DFT results

- CeLaO2 (R-3m), Sr substituting for La, 1 in 7: DFT-r2SCAN a-axis lattice constant 3.572 Å, c-axis lattice parameter 17.53 Å, average distance from the impurity site to the 6 nearest atoms 2.547 Å, per-atom volume change ΔV/V_0 0.009 %
- AgRaLiAs2 (I-4m2), Pb_As center, substituted fraction x = 1/10: DFT-PBEsol substitution energy E_sub 1.0 eV
- MgCu5Ga2 (P4/mmm), neutral Cu vacancy (14-fold site), 32-atom cell: DFT-r2SCAN average outward displacement of the defect's nearest neighbors -0.041 Å, largest displacement magnitude among host-lattice atoms 0.214 Å
- LaCoC (P21/c), (010) surface, 12.5 Å film: DFT-PBEsol workfunction 2.6 eV
- Ga4N2PAs (Cm): DFT-r2SCAN density of electronic states g(E) within roughly 0.4 eV on either side of the Fermi level 0.080 states/eV per atom
- CuPdSr2As4, (110) surface slab, about 8 Å thick, orientation given in the ordered crystal's axes, with platinum in place of the outermost palladium: DFT-PBEsol average nearest-neighbor distance ⟨d_NN⟩ 2.579 Å, z_max − z_min of the atomic positions 6.742 Å, nearest-neighbor distance between a substituted site and the rest of the film 2.366 Å
- HfZr3SeTe7 (Pm), neutral Te vacancy (site 4 of 7), 24-atom cell: r2SCAN+D3(BJ) density of electronic states g(E) within roughly 0.4 eV on either side of the Fermi level 0.392 states/eV per atom
- (100) ZnAg2SiO4 surface (I-4), 7.4 Å thin film: DFT-HSE06 calculated bandgap energy 2.3 eV
- WMnGa2O8 (Cmmm), V_O (q = 0) center (next to 2 Ga and 1 W), 24 atoms per supercell: r2SCAN+rVV10 net spin magnetization integrated over the cell 8 μ_B, maximum atom-resolved spin moment 3.358 μ_B
- ordered CdS0.25Se0.5Te0.25 (Pma2), Te_Se (q = 0) center (site 2 of 2), 32 atoms per supercell: DFT-r2SCAN calculated largest spacing between adjacent energy levels near the Fermi level 0.911 eV, calculated energy gap between occupied and unoccupied states 0.911 eV
- (100) BiYBa surface (I4/mmm), 7.3 Å thin film: DFT (LDA) density of electronic states g(E) within roughly 0.2 eV on either side of the Fermi level 1.042 states/eV per atom
- RuNi3SiGe (Pm): optB88-vdW (remark: doubtful: it includes the strain energy of another functional's geometry) ΔH_mix relative to RuNi3Ge2 (Pmc21) and RuNi3Si2 (Pmc21) 4.232 meV/atom
- C2BiO3 (C2/m), V_C (q = 0) center, 36-atom host supercell, chemical potentials taken from the elemental phases: OFR2 (remark: doubtful: it includes the strain energy of another functional's geometry) defect formation enthalpy ΔH_f 0.6 eV
- MgGa2SnN4 (Pmm2): DFT-r2SCAN mean atomic volume 13 Å³ per atom
- (110) Zn2Cu4Y3 surface (C2/m), 11.6 Å thin film: PET-MAD-S 1.6 (machine-learned potential) surface energy σ 1.3 J/m^2
- (001) Cu4YP2 surface (P4_2/mnm), 3.7 Å thin film: DFT-PBEsol workfunction 3.8 eV
- cubic Laves phase Co2Ti, Ga_Ti center, substituted fraction x = 1/8: DFT-HSE06 density of electronic states g(E) within roughly 0.4 eV on either side of the Fermi level 0.804 states/eV per atom
- NbAgIn2 (P4/mmm), neutral Ag vacancy, 32-atom cell: DFT-r2SCAN density of electronic states g(E) within roughly 0.4 eV on either side of the Fermi level 0.331 states/eV per atom
- Co16Ti15Lu (Fm-3m): DFT-r2SCAN a-axis lattice constant 12.03 Å
- Pd9Nb2Y (P4/mmm): DFT-PBEsol density of electronic states g(E) within roughly 0.4 eV on either side of the Fermi level 0.885 states/eV per atom
- SnTiS4 (Pnc2), Al_Sn center, substituted fraction x = 1/4: DFT-r2SCAN substitution energy E_sub -1.3 eV
- (11-20) AlCu3Ag4 surface (R3m), 7.0 Å thin film: DFT-r2SCAN density of electronic states g(E) within roughly 0.2 eV on either side of the Fermi level 0.263 states/eV per atom
- (010) Hf5ScC6 surface (C2/m), 4.9 Å thin film: DFT-r2SCAN workfunction 3.8 eV
- lonsdaleite (carbon): AM05 harmonic average of the effective mass of holes over crystal directions 0.451 m₀; vs expt.: C (diamond, Fd-3m): hole mass 0.75 m_e (300 K, density-of-states)
- La2BaO4 (Fd-3m), Hf_La center, substituted fraction x = 1/8: DFT-r2SCAN (remark: doubtful) net spin magnetization integrated over the cell 0.698 μ_B, maximum atom-resolved spin moment 0.082 μ_B
- ordered CdGeP0.5As1.5 (C2): PET-OMat-S (machine-learned potential) shear modulus (VRH average) 27.77 GPa, E_Hill 70.96 GPa, Poisson's ratio (Hill) 0.278, v_L (polycrystal) 4.212 km/s, isotropic aggregate V_S 2.336 km/s, Debye temperature (elastic) 263.1 K
- TaZr3Ca4N8 (R-3m), O_N center (next to 3 Ca and 3 Zr), substituted fraction x = 1/16: DFT-r2SCAN density of electronic states g(E) within roughly 0.4 eV on either side of the Fermi level 0.168 states/eV per atom
- Mg2SiO4 (Cmc21), Zn substituting for Mg (4-fold site), 1 in 12: DFT-HSE06 a-axis lattice constant 2.759 Å, lattice constant b 9.386 Å, c-axis lattice parameter 9.377 Å, per-atom volume change ΔV/V_0 0.347 %
- Al2GaN2As (P3m1), V_N (q = 0) center (site 1 of 4), 48 atoms per supercell: DFT-PBEsol density of electronic states g(E) within roughly 0.4 eV on either side of the Fermi level 0.173 states/eV per atom
- PtCoFe2 (I-4m2): DFT-PBEsol a-axis lattice constant 3.617 Å, c-axis lattice parameter 7.446 Å, theoretical density 12.47 g/cm³, average nearest-neighbor distance ⟨d_NN⟩ 2.558 Å, minimum interatomic distance 2.558 Å
- Pt3Ag2, (0001) film, about 12 Å thick, with Ni for the outermost Pt: PBEsol+SOC density of electronic states g(E) within roughly 0.2 eV on either side of the Fermi level 1.546 states/eV per atom, maximum atom-resolved spin moment 0.581 μ_B, maximum magnitude of the site-projected orbital moment 0.083 μ_B
- ordered YPt2In0.5Ga1.5 (P-4m2), In_Pt (q = 0) center (site 2 of 3), 30-atom host supercell, chemical potentials taken from the elemental phases: BLYP (remark: doubtful: it includes the strain energy of another functional's geometry) defect formation enthalpy ΔH_f 2.4 eV